Compound, Symmetry, Case, Method, Valence band maximum below the vacuum level [eV], measured
mercury(11-20) surface, "P6/mmm, no. 191", t_film = 5.6 Å, DFT (PBE), 4.34, -
SnSiO4, I-4, "(100) surface, 7.9 Å film", DFT (PBEsol), 8.43, -
Cd2SeTe, P3m1, "(11-20) surface, 6.7 Å film", TPSS, 5.63, -
NaCl-type barium telluride(110) surface, -, t_film = 9.8 Å, DFT (PBEsol), 4.05, "BaTe (cubic, Fm-3m): ionisation energy 4.8 eV (298 K, photoelectric threshold)"
Al3P2As(100) surface, "Pmn21, no. 31", t_film = 9.9 Å, DFT-LDA, 5.67, -
AlIn2P2Sb(010) surface, "Imm2, no. 44", t_film = 10.6 Å, DFT (PBE), 4.61, -
β-gallium oxide(100) surface, -, t_film = 6.0 Å, PBEsol+D3(BJ), 7.08, -
CdMgTe2(11-20) surface, "R3m, no. 160", t_film = 9.3 Å, r2SCAN+rVV10, 5.89, -